{"formula": "MnCoAs", "sg": "P4/nmm", "case": "+2% biaxial strain in the (001) plane", "xc": "DFT (PBE)", "highest spin magnetic moment among all atomic sites [μB]": 3.284}
{"formula": "CuNi2W", "sg": "Fm-3m, #225", "xc": "DFT (PBEsol)", "computed bandgap energy [eV]": 0.00}
{"formula": "magnesium difluoride", "sg": "Imma, #74", "case": "starting space group Imma", "xc": "DFT (PBE)", "ΔE relative to Pa-3 [meV per atom]": 27.69}
{"formula": "Sb3GaSe4Te2", "case": "free-standing 2D crystal, +6% equibiaxial in-plane strain", "xc": "DFT (PBE)", "remark": "doubtful", "conduction band minimum below the vacuum level [eV]": 4.63}
{"formula": "FeB-type NiY", "case": "+1.6% equibiaxial strain in (001)", "xc": "rSCAN", "average DOS within approximately ±0.2 eV of the Fermi level [states/eV per atom]": 0.700}
{"formula": "Cd3ZnSe2Te2", "sg": "P3m1", "case": "-4.5% uniaxial strain along [0001], other dimensions held", "xc": "DFT (PBE)", "remark": "without LO-TO splitting", "highest Γ-point phonon frequency [cm^-1]": 218}
{"formula": "CoRuAs", "sg": "P4/nmm, #129", "xc": "PET-OMat-S (machine-learned potential)", "volume [Å^3/atom]": 13.3}
{"formula": "TaZr2W4Al", "sg": "P4/mmm", "xc": "MACE-MPA-0 (machine-learned potential)", "volume [Å^3/atom]": 17.6}